Computed values

Task: estimate the r2SCAN+rVV10 result for a surface Pd atom (bonded to 9 Pd, and to C of the adsorbate; 0.2 Å above the adsorbate-free surface's top heavy atom) beside intact adsorbed Mo(CO)6 on pristine Pd(111) (coverage 0.95 per nm²) (remark: at best metastable, as a reacted form is lower).
Answer: smallest bonded Pd–Pd distance 2.74 Å, maximum Pd–Pd bond length 2.89 Å and Pd–C bond length to the adsorbate 2.07 Å